Calculated properties

Formula & System & Method & Remark & Core-level C 1s binding energy (from the vacuum level of the adsorbate-free surface, calibrated to one measured line) [eV] \\
\hline
(-111)-oriented monoclinic HfO2 after surface hydroxylation (2.3 × 10¹⁴ terminal and 2.3 × 10¹⁴ bridging OH groups/cm²) & C atom (in C2H7HfO3; bonded to 3 H and O; one of 2 alike) of the adsorbed product of the step O-Hf(OMe)3* + H2O → O-Hf(OH)(OMe)2* + MeOH (earlier: Hf(OMe)4 monomer binds at O-H and loses OMe as MeOH), adsorbate coverage of 0.76 per nm² & PBEsol ΔSCF on r²SCAN+rVV10 geometries & its lab check passed, but had no case like this; the product may have lower forms & 291.16 \\